- Ni4MgPb [P-6m2], at 10 GPa: CHGNet 0.3.0 (machine-learned potential) volume 13.0 Å³ per atom
- Ir3Al intermetallic [Pm-3m], with the lattice vectors of Ir3In: LDA density of states within about 0.2 eV of the Fermi level 1.171 states/eV per atom, mean Fermi velocity 3.021 10⁵ m/s
- RuIrCo intermetallic [P3m1], +2% [11-20] uniaxial strain: PBE net magnetic moment 0.00 μB per atom
- vanadium molybdenum sulfide (VMo2S6), two-dimensional crystal, with the lattice vectors of VSn2S6: revPBE net magnetic moment 0.11 μB per atom